Calculated properties

At the LDA level, t-ZrO2:Li (P42/nmc) with 6.25% Li on the cation sublattice and 4.69% charge-compensating V_O on the O sublattice (σ = 0, single SQS configuration, Zr30Li2O61) (remark: not checked against measurements; the tetragonal cell has distorted in this method) shows a shortest edge length of the pseudo-cubic unit cell of 5.061 Å, a middle pseudocubic lattice parameter of 5.062 Å and a longest pseudocubic lattice parameter of 5.064 Å.
According to PBEsol, lanthanum–yttrium co-doped tetragonal HfO2 (P42/nmc), on 6.25% and 6.25% of cation sites respectively, with 3.12% of O sites vacant as compensation (σ = 0, single SQS configuration, Hf28La2Y2O62) (remark: not checked against measurements; the tetragonal cell is distorted, and is tetragonal only on average) has a shortest edge length of the pseudo-cubic unit cell of 5.112 Å, a middle pseudocubic lattice parameter of 5.113 Å and a longest pseudocubic lattice parameter of 5.154 Å.